Simulation summary

When LiMgTa2S4Cl [P-6c2] is calculated with r²SCAN, the density is 5.89 g/cm³, the energy above competing phases is 41 meV/atom and the cohesive energy is 5.09 eV/atom. When SrCaTa4Si8O28 [P1] is calculated with r²SCAN, the density is 4.26 g/cm³, the energy above competing phases is 36 meV/atom and the cohesive energy is 6.74 eV/atom. When Rb4CaP [P-3m1] is calculated with r²SCAN, the density is 1.73 g/cm³, the energy above competing phases is 71 meV/atom and the cohesive energy is 1.82 eV/atom. When LiTi3Pd2O [Fd-3m] is calculated with r²SCAN, the density is 6.75 g/cm³, the energy above competing phases is 91 meV/atom, the cohesive energy is 4.90 eV/atom and the states at Fermi level is 0.79 per eV per atom. When RuWO4 [P21212] is calculated with r²SCAN+U, the density is 9.20 g/cm³ and the energy above competing phases is 36 meV/atom. We ran r²SCAN on Cs4BaSr3As4O12 [P3] and found that its density is 4.65 g/cm³, its energy above competing phases is -13 meV/atom and its cohesive energy is 4.52 eV/atom. We ran r²SCAN on Cs2Rh2CuZnAs2S2 [P-4m2] and found that its density is 5.81 g/cm³, its energy above competing phases is 27 meV/atom, its cohesive energy is 3.75 eV/atom and its states at Fermi level is 0.13 per eV per atom. We ran r²SCAN on Fe2CoAs2P4 [Pbca] and found that its density is 6.10 g/cm³, its energy above competing phases is 50 meV/atom and its cohesive energy is 4.06 eV/atom. When GeSe [R-3m] is calculated with r²SCAN+D4, the density is 5.25 g/cm³ and the energy above competing phases is -7 meV/atom. When GeSe (Pnma) is measured, the density is 5.6 g/cm³. We ran r²SCAN on Sc6N5 [C2/m] and found that its density is 4.09 g/cm³, its energy above competing phases is -18 meV/atom, its cohesive energy is 6.38 eV/atom and its states at Fermi level is 0.20 per eV per atom. When Be2ClF7 [Cc] is calculated with r²SCAN+rVV10, the density is 2.35 g/cm³, the energy above competing phases is 28 meV/atom and the cohesive energy is 3.91 eV/atom. When ZnPt3O7 [Pnma] is calculated with r²SCAN+U, the density is 9.80 g/cm³ and the energy above competing phases is 44 meV/atom. We ran r²SCAN on Ti4RuOs3 [Im-3m] and found that its density is 12.29 g/cm³, its energy above competing phases is 1 meV/atom, its cohesive energy is 6.99 eV/atom and its states at Fermi level is 0.18 per eV per atom. We ran r²SCAN on YAsSe [Cmce] and found that its density is 5.99 g/cm³, its energy above competing phases is 9 meV/atom, its cohesive energy is 4.83 eV/atom and its states at Fermi level is 0.00 per eV per atom. We ran r²SCAN on ErGa3 [Pm-3m] and found that its density is 8.41 g/cm³, its energy above competing phases is 16 meV/atom and its states at Fermi level is 0.42 per eV per atom. When Ca4Al5O10(AsO4) [Cm] is calculated with r²SCAN, the density is 3.21 g/cm³, the energy above competing phases is 33 meV/atom and the cohesive energy is 5.94 eV/atom.